Computed values

Q: What does HSE06 give for the (11-20) surface of CaHfO3 (R-3) (5.5 Å film)?
A: The calculated direct band gap is 5.100 eV.